| Compound | Space group | Case | Method | Remark | Result | measured |
|---|---|---|---|---|---|---|
| r-BN | - | free-standing 2D crystal, 5-layer | rSCAN | doubtful | ionization potential 5.65 eV | - |
| NiS | P-3m1 | selenium replacing sulfur (SeS), 1 out of 18 | DFT (PBE) | - | substitutional energy 0.15 eV | - |
| (10-11) rhombohedral Al4C3 surface | - | film 5.8 angstroms in thickness | SevenNet-0+D3(BJ) (machine-learned potential) | - | E_surf 1.87 J/m² | - |
| MnNbO4 | I-4m2 | - | DFT (PBE) | - | unit-cell edge length a 3.928 angstrom; unit-cell parameter c 9.621 angstrom; density ρ 4.738 g/cm³; average nearest-neighbour interatomic distance 2.000 angstrom; shortest interatomic distance 1.998 angstrom | MnNbO4 (rutile, P42/mnm): density = 5.02 g/cm³ (293 K, pycnometry) |
| Hf3MoC4 | R-3m | neutral molybdenum-on-hafnium antisite defect (MoHf) (site 1 of 2), pure-element reservoirs, 32-atom supercell | MACE-MPA-0 (machine-learned potential) | - | E_f 2.34 eV | - |
| Sb2SeTe2 | - | neutral antimony monovacancy (VSb) in a sheet, 35-atom simulation cell | HSEsol | doubtful | total magnetic moment per cell 3 Bohr magnetons | - |
| WRu | P-6m2 | neutral W-on-Ru antisite, 36-atom cell | r2SCAN meta-GGA | - | average DOS within approximately ±0.4 eV of the Fermi level 0.881 states/eV per atom | - |
| (001) Pb3Se2Te surface | Immm | film 6.6 angstroms in thickness | DFT-LDA | - | electron work function 4.53 eV | - |
| (110) Ru2Co3Si5 surface | P4/mmm | film 4.1 angstroms in thickness | DFT (PBEsol) | - | calculated E_gap 0.00 eV | - |
| ScTe | P63/mmc | neutral tellurium monovacancy (VTe) (site 2 of 2), Te-rich limit, 32-atom supercell | DFT (PBE) | - | E_f 3.58 eV | - |
| TaWC | P3m1 | (11-20) surface, 6.1 Å film | DFT (PBE) | - | average DOS within approximately ±0.2 eV of the Fermi level 0.705 states/eV per atom | - |
| CrSeTe | P3m1 | free-standing 2D crystal, 1L nanosheet | rev-vdW-DF2 | - | total magnetic moment per atom 0.79 Bohr magnetons per atom | - |
| RuCoIrNiSi8 | P2/m | - | DFT (PBEsol) | - | average volume per atom 13.9 Å^3/atom | - |
| orthorhombic PtSi | Pnma | (001) surface, 11.8 Å film | DFT (PBE) | doubtful: it includes the strain energy of another functional's geometry | E_surf 1.42 J/m² | - |
| CuZnSe2 | R3m | - | DFT (PBEsol) | - | average volume per atom 21.0 Å^3/atom | - |
| ZrTiN2 | R-3m | neutral H interstitial, 32-atom cell, from the pure elements | revTPSS | doubtful: it includes the strain energy of another functional's geometry | E_f 1.69 eV | - |
| (001) R-MnO2 surface | - | film 9.2 angstroms in thickness | PET-OMat-S (machine-learned potential) | not the ground state | E_surf 0.66 J/m² | - |
| Si2CGe | P3m1 | neutral C vacancy (site 1 of 3), 36-atom cell, from the pure elements | DFT (PBEsol) | - | E_f 0.70 eV | - |
| (001) AlW2 surface | Fmmm | film 6.5 angstroms in thickness | BLYP | - | calculated E_gap 0.00 eV | - |
| SiO2 | Pna21 | - | DFT (PBE) | doubtful: it includes the strain energy of another functional's geometry | formation energy -2.81 eV per atom | SiO2 (alpha quartz, P3121): formation enthalpy = -910.94 kJ/mol |
| La2HfTiO7 | Imma | - | HSEsol | doubtful: it includes the strain energy of another functional's geometry | ΔE_mix vs. Fd-3m La2Ti2O7 and Fd-3m La2Hf2O7 2.773 meV per atom | - |
| (110) YPaO4 surface | I41/amd | film 7.5 angstroms in thickness | SCAN | doubtful: it includes the strain energy of another functional's geometry | E_surf 1.39 J/m² | - |
| ordered Mg0.25Cd0.5Zn0.25O | Pm | neutral cadmium monovacancy (VCd) (site 2 of 2), 32-atom simulation cell | r2SCAN+D3(BJ) | - | total magnetic moment per cell 2 Bohr magnetons; maximum local spin moment 0.222 Bohr magnetons | - |
| LiFeAs | P4/nmm | (100) surface, 5.7 Å film | DFT (PBE) | - | E_surf 1.10 J/m² | - |
| CdZnAs4 | F222 | Te substituting for As, 1 in 16 | DFT (PBE) | doubtful | substitutional energy 0.40 eV | - |
| NaKCl2 | R-3m | (11-20) surface, 6.4 Å film | DFT (PBE) | - | average nearest-neighbour interatomic distance 2.863 angstrom; z_max − z_min of the slab's atomic positions 4.507 angstrom; shortest interatomic distance 2.766 angstrom | - |
| rock-salt AgCl | Fm-3m | S substituting for Cl, 6.25% S | DFT (PBE) | - | unit-cell edge length a 5.623 angstrom; average distance from the dopant site to its 6 nearest neighbors 2.548 angstrom; relative change in volume per atom 0.905 % | - |
| ZrMoS4 | R3m | tantalum replacing zirconium (TaZr), 1 out of 4 | rev-vdW-DF2 | doubtful: it includes the strain energy of another functional's geometry | substitutional energy 0.67 eV | - |
| (001) CdO surface | Fm-3m | film 18.8 angstroms in thickness | r2SCAN+D3(BJ) | - | ionization potential 4.96 eV | - |
| CsAgF3 | I4/mcm | - | DFT (PBEsol) | - | average DOS within approximately ±0.4 eV of the Fermi level 0.244 states/eV per atom | - |
| In5GaN6 | P31m | (10-10) surface, 15.6 Å film | optB88-vdW | - | ionization potential 5.50 eV | - |
| (11-20) ordered Ga0.5Al0.5P surface | P3m1 | film 3.9 angstroms in thickness | PBE0@PBE | - | ionization potential 6.74 eV | - |